Computed values

MACE-MPA-0+D3(BJ) (machine-learned potential) run on kesterite SnZnCu2Se4 (I-4), In dopant on a Sn site, 1 out of 4 finished: substitution energy = -0.32 eV
GGA-PBEsol run on monoclinic NbLaBa2O6 (C2/m), (010)-oriented surface, 12.1 Å slab finished: CBM depth below vacuum = 2.37 eV
LDA run on rhombohedral InScN2 (R-3m), (11-20)-oriented surface, 6.5 Å slab finished: ionization potential = 4.67 eV
HSE06@PBE run on monoclinic Mg4Se3Te (Cm) finished: calculated widest gap in the density of states around EF = 2.810 eV, calculated energy gap between occupied and unoccupied states = 2.810 eV
r²SCAN run on monoclinic Pd3TaTi2Si2Ge (Pm) finished: density of electronic states g(E) within roughly 0.4 eV on either side of the Fermi level = 0.535 states/eV per atom, mixing enthalpy with respect to Amm2 Ti2TaPd3Ge3 and Amm2 Ti2TaPd3Si3 = -3.063 meV per atom
GGA-PBEsol run on rhombohedral CdPbSe2 (R-3m), (11-20)-oriented surface, 4.2 Å slab finished: ionization potential = 5.09 eV
vdW-DF-cx run on rhombohedral CrAgS2 (R3m), (11-20)-oriented surface, 3.5 Å slab (remark: doubtful: it includes the strain energy of another functional's geometry) finished: specific surface energy = 0.73 J/m²
GGA-PBEsol run on orthorhombic ZrHfN2 (Pmmn), (100)-oriented surface, 9.4 Å slab finished: specific surface energy = 2.82 J/m²
GGA-PBEsol run on monoclinic GaAl2In3P3As3 (Cm), (010)-oriented surface, 12.3 Å slab finished: ionization potential = 5.22 eV
r2SCAN+SOC run on orthorhombic WTi3CN (Imm2), neutral native C interstitial, 30-atom simulation cell finished: density of electronic states g(E) within roughly 0.4 eV on either side of the Fermi level = 0.461 states/eV per atom
r²SCAN run on monoclinic Cu2GeSe3 (Cc), (010)-oriented surface, 11.9 Å slab finished: ionization potential = 4.90 eV
vdW-DF-C09 run on ReAg2Cl6 (R-3), sheet, 2 layers finished: CBM depth below vacuum = 5.62 eV
GGA-PBE run on tetragonal WGeSi (I4mm), Bi dopant on a Ge site, 1 out of 9 finished: density of electronic states g(E) within roughly 0.4 eV on either side of the Fermi level = 0.217 states/eV per atom
GGA-PBE run on Hg2STe (P-4m2), Br substituting for S, under -0.5% of biaxial strain in the (001) plane, 25% Br finished: unit-cell parameter a = 4.461 angstrom, c-axis lattice parameter = 6.599 angstrom, average nearest-neighbor distance at the 4-coordinate dopant site = 3.068 angstrom, per-atom volume change ΔV/V0 = 3.975 %
PBEsol+D3 run on trigonal ZnI2O6 (P3) (remark: doubtful: it includes the strain energy of another functional's geometry) finished: formation energy = -0.62 eV atom⁻¹
RPBE run on trigonal MoTiS2Se2 (P3m1), neutral Se-on-Mo antisite defect, 24-atom simulation cell finished: density of electronic states g(E) within roughly 0.4 eV on either side of the Fermi level = 0.435 states/eV per atom
PET-OMat-S (machine-learned potential) run on CdSnPbCl6 (P312) finished: mean atomic volume = 29.6 A^3/atom
GGA-PBE run on monoclinic GaFe2N (P21), (100)-oriented surface, 12.2 Å slab (remark: doubtful: it includes the strain energy of another functional's geometry) finished: specific surface energy = 0.53 J/m²
r²SCAN run on A15 Nb3Sn (Pm-3n) finished: density of electronic states g(E) within roughly 0.4 eV on either side of the Fermi level = 1.107 states/eV per atom
GGA-PBE run on monoclinic Pt4GeSi (C2/m), (100)-oriented surface, 13.3 Å slab (remark: doubtful: it includes the strain energy of another functional's geometry) finished: specific surface energy = 1.28 J/m²
GGA-PBEsol run on rhombohedral MoTiNa2O6 (R3) finished: unit-cell parameter a = 5.385 angstrom, c-axis lattice parameter = 13.37 angstrom
GGA-PBE run on tetragonal Ca2Sr2AsPBr2 (I4/mmm) finished: mixing enthalpy with respect to P4/mmm SrCaAsBr and P4/mmm SrCaPBr = -0.271 meV per atom, GH = 23.77 GPa, Hill-averaged Young's modulus = 59.16 GPa, largest normal-mode wavenumber at the simulation cell's Brillouin-zone center = 233.9 cm-1, Poisson's ratio (Hill) = 0.244, aggregate compressional wave velocity VP = 4.371 km/s
GGA-PBE run on ScAu2InO4 (P-3m1), neutral O vacancy (next to 1 Au and 3 Sc), 32-atom cell, from the pure elements finished: formation energy = 3.44 eV
GGA-PBEsol run on orthorhombic TiHfSi2 (Pmn21), (100)-oriented surface, 3.7 Å slab finished: vacuum work function = 4.21 eV